Computed values

We ran r2SCAN+rVV10 on the reaction Na-O + H2O → Na-OH + H-O of one molecule with one Na-O bond in amorphous Na2Si2O5 (at one 2.48 Å bond picked for a low transition state, with the attacked Na bonded to 4 O, and the leaving O to 1 Si and 3 Na at angles of 96°, 120° and 121° to the bond, before the molecule comes) (remark: a learned potential made the glass) and found that its net charge on the attacked Na by Bader partitioning is 0.89 e and its Bader charge of the leaving oxygen is -1.63 e.